Calculated properties

## CeZn2Al2 (I4/mmm), substitutional Cd on the Zn site, 1 in 10
DFT-HSE06 results
density of states N(E) averaged over approximately EF ± 0.4 eV: 0.242 states/eV per atom
spin polarization around the Fermi energy: -0.49 %
net magnetic moment of the simulation cell (spin only): 5.105 μB
maximum atom-resolved spin moment: 0.987 μB

## HfZrTi2S8, substitutional Sc on the Ti site in a sheet, 1 in 6
optB88-vdW results
remark: doubtful
work function φ: 6.74 eV

## PdCo2Ge2(100) surface (P4/mbm), 10.2 Å film
PET-OMat-S (machine-learned potential) results
surface energy: 1.58 J/m^2

## Mn2TiSe4 (Cm), (010) surface, 5.2 Å film
PET-OMat-S (machine-learned potential) results
surface energy: 0.43 J/m^2

## Ba3O2(110) surface (I41md), 5.5 Å film
optB88-vdW results
calculated Eg: 0.00 eV

## Y4Al2O, (100)-oriented film, about 11 Å thick (on the ordered crystal's own axes), with In for the outermost Y
DFT-HSE06 results
density of states N(E) averaged over approximately EF ± 0.2 eV: 0.377 states/eV per atom

## MnIr7 (I4/mmm), neutral Ir vacancy (site 3 of 3), 32-atom cell, Ir-rich
r2SCAN+rVV10 results
remark: doubtful: it includes the strain energy of another functional's geometry
E_form: 2.10 eV

## Ba2LaFeO6 (Fm-3m)
r2SCAN+rVV10 results
remark: not the ground state
maximum atom-resolved spin moment: 2.567 μB

## PdAu2Sn4(010) surface (C2/m), 6.3 Å film
vdW-DF3-opt2 results
work function φ: 4.58 eV

## Ba7ZrCa4Au4 (Cm), middle pair
DFT-PBEsol results
remark: doubtful: the reference from which the result counts may be unsound
pairwise interaction energy ΔE_int (positive = repulsive): 0.062 eV

## Ni12AlAgCu2 (P-1)
DFT-PBEsol results
remark: doubtful: it relaxed to a cell whose proportions differ from the given one's by over 8%
calculated Eg: 0.00 eV

## Pt2Cu3Al2 (R3m)
PET-OMAD-S (machine-learned potential) results
C44: 53.51 GPa
Voigt-Reuss-Hill Poisson ratio ν_VRH: 0.328
aggregate compressional wave velocity VP: 4.669 km s⁻¹
transverse wave speed cT in a polycrystalline solid: 2.365 km s⁻¹
Debye temperature ΘD from the average sound velocity: 331.4 K

## La2ZnGa3Al4 (P-4m2), substitutional Sn on the Ga site (5-fold site), 1 in 12
DFT-HSE06 results
remark: doubtful
substitution energy E_sub: 0.80 eV

## BaSrZnSeO6 (F-43m)
BEEF-vdW results
volume: 12.8 Å3/atom

## SnSi5 (P3m1), B substituting for Si (site 1 of 10), 1 in 30
DFT-r2SCAN results
length of lattice vector a: 3.917 Å
lattice parameter c: 19.63 Å
avg. dopant–NN distance (4 neighbors): 2.245 Å
relative change in volume per atom: -2.472 %

## Ti2CF2, sheet
MS1 results
work function φ: 4.49 eV

## RbSb (P212121), substitutional Sn on the Sb site (7-fold site), 1 in 16
DFT-HSE06 results
length of lattice vector a: 7.250 Å
lattice parameter b: 7.484 Å
lattice parameter c: 12.97 Å
avg. dopant–NN distance (2 neighbors): 2.889 Å
relative change in volume per atom: 0.320 %

## 3R-CuGaO2, substitutional Mo on the Cu site, 14.3% Mo
DFT-PBEsol results
net magnetic moment of the simulation cell (spin only): 4.916 μB

## BaGeAs2O8 (C2/m), neutral O vacancy (site 2 of 3), 36-atom cell
DFT-HSE06 results
calculated largest spacing between adjacent energy levels near the Fermi level: 4.570 eV
calculated E_LUMO − E_HOMO: 4.570 eV

## Sc8C3Se3O (R-3m), B substituting for C, 1 in 6
DFT-HSE06 results
substitution energy E_sub: 1.02 eV

## Hf4SbAs2P (P-6m2), substitutional Ag on the Sb site, 1 in 4
DFT-r2SCAN results
length of lattice vector a: 3.775 Å
lattice parameter c: 13.09 Å
avg. dopant–NN distance (6 neighbors): 2.924 Å
relative change in volume per atom: -0.456 %

## MgZrZn2, (110)-oriented film, about 12 Å thick
HSE12s results
work function φ: 4.35 eV

## LaZnSi (I41md), neutral H interstitial, 30-atom cell, from the pure elements
r2SCAN+D3(BJ) results
E_form: -0.86 eV

## Y8SiSe3S4 (R-3m), neutral S vacancy (site 1 of 2), 32-atom cell, from the pure elements
DFT (LDA) results
remark: doubtful: it includes the strain energy of another functional's geometry
E_form: 4.72 eV